crystal  symmetry  functional  result
CoPdPt2  R-3m  DFT (r2SCAN)  average Co Bader charge 0.55 e; average Pd Bader charge 0.04 e; average Pt Bader charge -0.30 e
cubic Ag2F6MgNi  Fm-3m, #225  r2SCAN+U shifted to the HSE06 gap  RI (long-wavelength limit) 1.62; electronic dielectric constant 2.62; RI at 589 nm 1.64; constringence 51; direct absorption onset at α = 1 μm⁻¹ 4.60 eV; calculated E_onset − Eg 0.92 eV
tetragonal CrInMgO4  P4122, #91  r2SCAN+U  Mg-site Vzz -0.64 ×10²¹ V/m²; electric field gradient asymmetry η at the magnesium nucleus 0.44; absolute value of the nuclear quadrupole coupling constant of magnesium 3.08 MHz; max. NQR freq. (Mg) 0.893 MHz; In-site Vzz -3.17 ×10²¹ V/m²; electric field gradient asymmetry η at the indium nucleus 0.94
tetragonal AlAu2GaY  P4/nmm, #129  DFT (r2SCAN)  enthalpy of formation -0.7 eV atom⁻¹
triclinic C10H5ClO3  P-1, #2  r2SCAN+rVV10  hole effective mass along [110] 2.7 m0
cubic InS4Sc2  Fd-3m, #227  DFT (r2SCAN)  Im ε_inter at ħω = 3 eV 1.8; Im ε_inter at ħω = 5 eV 4.9
monoclinic CoMn2O4Si  Cm, #8  r2SCAN+U  hole effective mass along b 1.4 m0; hole effective mass at 7° from the a axis 7.8 m0; hole eff. mass (7° from ab-plane normal) 19 m0
Sc2MgAu2Zn2Al  P-4m2  DFT (r2SCAN)  B0 101 GPa
orthorhombic Ca5Mg4Y  Pmmm, #47  DFT (r2SCAN)  enthalpy of formation 0.0 eV atom⁻¹
tetragonal Hf2Ni2Sn  P42/mnm, #136  DFT (r2SCAN)  Sn 5p electron count per atom (filled states) 3.0; EF-referenced center of mass of the occupied Sn 5p partial DOS -3.66 eV
HfCo3Al2  P4/mmm  DFT (r2SCAN)  maximum spin moment within an atomic sphere 1.06 Bohr magnetons
tetragonal MgNbPd6  P4/mmm, #123  DFT (r2SCAN)  enthalpy of formation -0.5 eV atom⁻¹
monoclinic CrSb2Se4  C2/m, #12  r2SCAN+rVV10  magnitude of ms(Cr) with SOC 3.44 Bohr magnetons; net spin magnetisation including spin-orbit coupling 3.99 μB per formula unit
orthorhombic MnNiRb2S4  Fddd, #70  r2SCAN+rVV10  Ni-3d N(EF) per eV per Ni atom 0.56; Mn-3d N(EF) per eV per Mn atom 0.55; S-3p N(EF) per eV per S atom 0.39
orthorhombic Ga2GeSiY2  Amm2, #38  DFT (r2SCAN)  volume-normalized absorption cross section of a small nanosphere in water (400–700 nm) 11 μm²/μm³; volume-normalized absorption cross section of a small nanosphere in water (700–1350 nm) 4.1 μm²/μm³
Mo6SbS8  R-3  DFT (r2SCAN)  real dielectric function ε1(633 nm) 16; imaginary part of the dielectric function at 633 nm 10